compound & symmetry & system & functional & remark & result \\
\hline
GeSi7 & Cmm2, orthorhombic & pressure: 4.5 GPa & GFN1-xTB (tight binding) & without LO-TO splitting & ω_max(Γ) 508 cm⁻¹ \\
W3MoO12 & Pmm2 & +1.5% uniaxial strain along [010] & r2SCAN meta-GGA & - & computed band-gap energy 0.67 eV \\
InScY2Zn8 & Pmm2, orthorhombic & - & vdW-DF-C09 & - & V/N 17.7 Å³ per atom \\
Sn9C & Cm & - & PET-OMAD-S (machine-learned potential) & without LO-TO splitting & ω_max(Γ) 528 cm⁻¹ \\
In2GaSb3 & Pm & +1.5% uniaxial strain along [001] & DFT (PBE) & - & longest In bond length in the first coordination shell 2.900 Å; mean ε_trans -0.304 % \\
ClCuMgP & Pmm2, orthorhombic & - & DFT (PBE) & - & length of lattice vector a 3.503 Å; length of lattice vector b 4.264 Å; length of lattice vector c 6.121 Å; D_calc 2.802 g/cm3; average nearest-neighbor distance ⟨d_NN⟩ 2.330 Å; shortest Mg nearest-neighbour distance 2.447 Å \\
Au4Ag5Sn3 & P3m1 & +2.4% biaxial strain in the (0001) plane & DFT (PBEsol) & doubtful & strain energy per atom 10.75 meV per atom \\
ZnAl2GeO6 & P-6m2 & at 4.5 GPa & r2SCAN+D3(BJ) & - & length of lattice vector a 3.108 Å; length of lattice vector c 11.85 Å; D_calc 4.821 g/cm3; average nearest-neighbor distance ⟨d_NN⟩ 1.835 Å; shortest O nearest-neighbour distance 1.795 Å; longest O bond length in the first coordination shell 1.888 Å \\
Al2La2O9Y2 & P3m1, trigonal & - & DFT (PBE) & doubtful & m_h* (harmonic average over directions) 6.978 m_e \\
GeSi2N4 & Pm & +1.6% biaxial strain in the (001) plane & revPBE & - & computed band-gap energy 3.38 eV \\
Cu6NBr3 & Fm-3m & - & PET-OMat-S (machine-learned potential) & - & modulus of rigidity (Hill average) 5.72 GPa; VRH-averaged elastic modulus E 16.59 GPa; C11 73.78 GPa; C12 45.01 GPa; C44 2.74 GPa; Poisson's ratio from the Hill-averaged bulk and shear moduli 0.449 \\
GeSe4Sn3 & Cm, monoclinic & - & rev-vdW-DF2 & - & D_calc 5.803 g/cm3; average nearest-neighbor distance ⟨d_NN⟩ 2.798 Å; length of lattice vector a 5.975 Å; length of lattice vector b 5.946 Å; length of lattice vector c 12.00 Å; β (conventional cell) 90.83 deg \\